Calculations on In on Sn's site next to Sb on Sn's site in rutile SnO2 in P42/mnm (charge +1, spin 1/2, about Cs symmetry, nucleus: Sn with 6 O at 2.04 to 2.12 Å, 4.88 Å from the atom with the most spin, mean of 2 alike) with DD-PBE0 on HSE06 geometries (remark: the isotropic part lacks core polarization) yield an isotropic ¹¹⁹Sn hyperfine coupling constant A<sub>iso</sub> of 12.4 MHz and an axial component b of the tin-119 hyperfine tensor (A∥ = A<sub>iso</sub> + 2b) of -0.67 MHz.